Calculated properties

Task: estimate the PET-OMAD-S (machine-learned potential) result for SiGe₂C in P-4m2.
Answer: energy of mixing from Ge3C and Si3C in the P-4m2 structure 68.14 meV/atom

Q: What does DFT (PBEsol) give for Si5GeC2 in I-42m (remark: doubtful)?
A: The energy of mixing from Ge3C and Si3C in the P-4m2 structure is -20.55 meV/atom.